[HSE06] Cs2MgCl4 in I4/mmm, #139, (1 0 0)-oriented surface, 5.1 Å thick: average nearest-neighbor distance = 2.721 Å, film thickness t from the outermost nuclear positions = 3.964 Å, minimum interatomic distance = 2.407 Å
[MACE-MPA-0 (machine-learned potential)] Cu7Zn2Ga2 in Imm2, #44: ΔH_f = -0.05 eV atom⁻¹
[HSE06] SnPo in F-43m, #216, (1 1 0)-oriented surface, 10.2 Å thick: conduction band minimum below the vacuum level = 4.09 eV
[LDA] InTeS2 in R-3m, #166, (10-10)-oriented surface, 4.4 Å thick (remark: doubtful): N(E) within ~0.2 eV of E_F = 0.438 states/eV per atom
[PET-MAD-S 1.6 (machine-learned potential)] Sn2AsTe in R3m: cell volume per atom = 29.3 A^3/atom
[r2SCAN] FeRhNi2 in I4/mmm, #139, neutral Rh vacancy defect, periodic cell with 36 atoms: N(E) within ~0.4 eV of E_F = 0.638 states/eV per atom, spin polarization near the Fermi level = -44.66 %, net spin magnetisation per cell = 47.66 μ_B, largest local magnetic moment (spin contribution) = 3.258 μ_B
[r2SCAN] RhCu3Al6 in P3m1, #156, (11-20)-oriented surface, 8.3 Å thick (remark: doubtful): N(E) within ~0.2 eV of E_F = 0.269 states/eV per atom
[r2SCAN] Ti4CP2N in P-3m1, #164, Sb substitutional on P, on 1 of 8 sublattice sites: length of lattice vector a = 3.181 Å, length of lattice vector c = 11.55 Å, average of the 6 shortest interatomic distances from the doping site = 2.654 Å, volume change per atom = 2.250 %
[HSE06] TaVGe in P-62m, #189: cell volume per atom = 15.4 A^3/atom
[r2SCAN] NaLiScSbS4 in P2/m: B_0 = 53 GPa
[r2SCAN+D3(BJ)-ATM] Ag3Cu2 in P4/nmm: ΔH_f = 0.05 eV atom⁻¹
[PET-OMat-S (machine-learned potential)] WMn2Ga in Fm-3m, #225, neutral Ga vacancy defect, 32-atom supercell, elemental reference states: formation energy = 3.15 eV
[r2SCAN] WRu3 in I4/mmm, #139, (1 0 0)-oriented surface, 9.5 Å thick: N(E) within ~0.2 eV of E_F = 1.012 states/eV per atom
[r2SCAN] V2MoMn in F-43m, (110) surface, 4.2 Å film: surface energy = 2.94 J m-2
[PBEsol] Sc2IrAl in P4/mmm, #123, (1 1 0)-oriented surface, 9.3 Å thick: electron work function = 4.00 eV
[r2SCAN] Ga3AlAs3Sb in R3m, #160, neutral Al vacancy defect (next to 1 As and 3 Sb), periodic cell with 48 atoms: calculated E_gap (HOMO-LUMO) = 0.000 eV